DFT results

Calculations on HfVSn2S8 (P3m1) (+0.5% biaxial strain in the (0001) plane) with DFT-LDA yield a density of states within about 0.4 eV of the Fermi level of 0.263 states/eV per atom, a spin polarisation near the Fermi level of 72.40 % and a largest spin moment on one atom of 1.113 μB. Calculations on KAgF3 (Pm-3m) with DFT-LDA yield a density of states within about 0.4 eV of the Fermi level of 0.264 states/eV per atom. With r²SCAN, we obtain for Zr$_6$FeZn$_5$ (#71) a density of states within about 0.4 eV of the Fermi level of 0.574 states/eV per atom, a spin polarisation near the Fermi level of 32.90 % and a largest spin moment on one atom of 1.573 μB. Calculations on SrPtSbAs (Cm) with r²SCAN-L yield a density of states within about 0.4 eV of the Fermi level of 0.337 states/eV per atom.